Simulation summary

Task: estimate the DFT-r2SCAN result for Ta$_2$NiH$_3$ (tantalum nickel hydride) in Pna2$_1$.
Answer: bulk modulus 224 GPa

Task: estimate the DFT-r2SCAN result for Zn$_2$In$_2$NbN$_5$ (zinc indium niobium nitride) in Pna2$_1$.
Answer: density 6.33 g/cm³, energy above competing phases 20 meV/atom and cohesive energy 4.21 eV/atom

Task: estimate the DFT-PBEsol result for MgZrFe$_4$ intermetallic in F$\bar{4}$3m.
Answer: energy of formation -0.15 eV per atom

Task: estimate the DFT-r2SCAN result for YMn₃Ni₂ in P6/mmm, no. 191.
Answer: density 6.57 g/cm³, energy above competing phases 11 meV/atom, cohesive energy 4.09 eV/atom and states at Fermi level 0.54 per eV per atom